{"formula": "the reaction Ru(CH2CHCHCH2)(PhEt)* → Ru(cyclo[C(CHCH3)CHCHCHCHCH])(CH2CHCHCH2)* + H* on Ru(0001) precovered with 7.5 CO per nm²", "case": "1.59 nm² cell, PhEt: ethylbenzene", "xc": "optB88-vdW//rev-vdW-DF2", "remark": "the same calculation in rev-vdW-DF2 missed its lab check on clean surfaces' barriers", "energy of the transition state relative to the gas-phase reactant [eV]": -1.17, "energy of the transition state less that on the clean surface, both relative to the gas [eV]": 1.57}
{"formula": "elementary step Ir(acac)3* → Ir(CH₃C(O)CC(CH₃)O)(acac)2* + H* on Ir(211) with 1.1 acac nm⁻² preadsorbed", "case": "1.82 nm² cell, acac: acetylacetonate", "xc": "optB88-vdW//rev-vdW-DF2", "remark": "the same calculation in rev-vdW-DF2 missed its lab check on clean surfaces' barriers; any barrier to entering the layer is left out", "energy of the transition state relative to the gas-phase reactant [eV]": -1.88}
{"formula": "loss of one H atom from adsorbed CH₃CH₂OH to the Mo(110) surface, leaving CH₃CHOH* and H*, at an oxygen precoverage of 10.7 atoms per nm²", "case": "1.12 nm² cell", "xc": "optB88-vdW//rev-vdW-DF2", "remark": "the same calculation in rev-vdW-DF2 missed its lab check on clean surfaces' barriers; the layer has a lower arrangement that the search missed; any barrier to entering the layer is left out", "energy of the transition state relative to the gas-phase reactant [eV]": 0.06}
{"formula": "the reaction CH3CH2I* → C2H5* + I* on Rh(111) precovered with 2.5 Me-amd per nm²", "case": "1.57 nm² cell, Me-amd: N,N'-dimethylacetamidinate", "xc": "RPBE//rev-vdW-DF2", "remark": "any barrier to entering the layer is left out", "energy of the transition state relative to the gas-phase reactant [eV]": 1.32}
{"formula": "the reaction Mo(CO)6* → Mo(CO)5* + CO* on Si-terminated tetragonal MoSi2(112) precovered with 4.8 H per nm²", "case": "1.65 nm² cell", "xc": "rev-vdW-DF2", "remark": "this method missed its lab check on clean surfaces' barriers; any barrier to entering the layer is left out", "energy of the transition state relative to the gas-phase reactant [eV]": 0.20}
{"formula": "the reaction Al(hfac)Cl2* → Al(hfac)Cl* + Cl* on Al/Cu-terminated θ-CuAl2(101)", "case": "hfac: hexafluoroacetylacetonate", "xc": "r2SCAN+rVV10//rev-vdW-DF2", "remark": "the same calculation in rev-vdW-DF2 missed its lab check; an earlier saddle may be higher", "energy of the transition state relative to the gas-phase reactant [eV]": -1.63}
{"formula": "the reaction Ru(tmm)(CO)3* → Ru(tmm)(CO)2* + CO* on Al-terminated RuAl(100) precovered with 14.9 Al per nm²", "case": "1.61 nm² cell, tmm: trimethylenemethane", "xc": "optB88-vdW//rev-vdW-DF2", "remark": "the same calculation in rev-vdW-DF2 missed its lab check on clean surfaces' barriers; the saddle has no imaginary mode on a rigid slab; the surface itself rearranges; the layer is metastable", "energy of the transition state relative to the gas-phase reactant [eV]": -2.48}
{"formula": "the reaction SiH3N(CH3)2* → SiH2N(CH3)2* + H* on Si-terminated CoSi2(111) precovered with 0.7 iPr-dad per nm²", "case": "1.49 nm² cell, iPr-dad: 1,4-diisopropyl-1,4-diazabutadiene", "xc": "optB88-vdW//rev-vdW-DF2", "remark": "the same calculation in rev-vdW-DF2 missed its lab check on clean surfaces' barriers; any barrier to entering the layer is left out; the saddle is mainly another motion than the bond's breaking", "energy of the transition state relative to the gas-phase reactant [eV]": -0.47}
{"formula": "the reaction SiH2I2* → SiH2I* + I* on Si-terminated tetragonal WSi2(112) precovered with 5.6 I per nm²", "case": "1.24 nm² cell", "xc": "optB88-vdW//rev-vdW-DF2", "remark": "the same calculation in rev-vdW-DF2 missed its lab check on clean surfaces' barriers; the layer has a lower arrangement that the search missed; the surface itself rearranges; the layer rearranges into a higher form than its reference, and a lower one may exist; may include a further rebuilding of the surface", "energy of the transition state relative to the gas-phase reactant [eV]": 1.32, "energy of the transition state less that on the clean surface, both relative to the gas [eV]": 1.81}